{"formula": "orthorhombic ordered Cs2CaCl2I0.5Br1.5", "sg": "Amm2", "xc": "hybrid DFT (HSE06)", "remark": "doubtful", "hole effective mass (harmonic mean over directions) [m0]": 1.939}
{"formula": "tetragonal ordered Zn0.2Cd0.8Se0.8S0.2", "sg": "I-4", "xc": "hybrid DFT (HSE06)", "median optical transition energy [eV]": 6.355, "mixing energy relative to ZnCd4Se5 and ZnCd4S5 in the I-4 structure [meV/atom]": 2.307}
{"formula": "Ag9Cu", "sg": "P4/m", "case": "(110) surface, 9.0 Å film", "xc": "r²SCAN+D3(BJ)-ATM+SOC", "DOS near E_F (about ±0.2 eV) [states/eV per atom]": 0.294}
{"formula": "Ca2Pd2Au3", "sg": "C2/m", "case": "(100) surface, 13.4 Å film", "xc": "DFT (LDA)", "DOS near E_F (about ±0.2 eV) [states/eV per atom]": 0.353}
{"formula": "cubic MnIrCoAl (110) surface", "sg": "F-43m", "case": "10.3 Å slab", "xc": "DFT (PBEsol)", "work function [eV]": 4.8}
{"formula": "trigonal Rb2KRhCl6", "sg": "P-3m1", "xc": "DFT (r2SCAN)", "calculated minimum direct band gap [eV]": 2.179}
{"formula": "tetragonal BaPt2Zn4 (100) surface", "sg": "P42/mnm", "case": "7.9 Å slab", "xc": "hybrid DFT (HSE06)", "calculated band gap [eV]": 0.0}
{"formula": "cubic Cu4Al", "sg": "P213", "xc": "hybrid DFT (HSE06)", "DOS near E_F (about ±0.4 eV) [states/eV per atom]": 0.233}
{"formula": "monoclinic TaNbNiSi2", "sg": "Cm", "xc": "DFT (r2SCAN)", "density ρ [g/cm3]": 9.202, "mean nearest-neighbor separation [Å]": 2.411, "avg. distance from Nb to its 15 NNs [Å]": 2.906, "avg. distance from Ta to its 15 NNs [Å]": 2.905}
{"formula": "orthorhombic LaAsS", "sg": "Pnma", "xc": "DFT (PBEsol)", "average volume per atom [Å³/atom]": 23}
{"formula": "orthorhombic AuAsTe", "sg": "Pca21", "case": "v_Te[0] center, supercell of 24 atoms", "xc": "rev-vdW-DF2", "calculated energy gap between occupied and unoccupied states [eV]": 0.000}
{"formula": "hexagonal SrTiSn3", "sg": "P63/mmc", "xc": "r²SCAN+SOC", "DOS near E_F (about ±0.4 eV) [states/eV per atom]": 0.601}